{"compound": "MnRuIr2", "space_group": "I4/mmm", "method": "r²SCAN", "unscreened plasma energy of free electrons [eV]": 5.18, "least unscreened plasma energy over polarisations [eV]": 3.00, "plasmonic quality −ε1/ε2 at 633 nm": 0.08, "sunlight absorbed by an opaque piece [%]": 30, "daylight through a 10 nm film [%]": 8, "width of hyperbolic range [eV]": 0.00}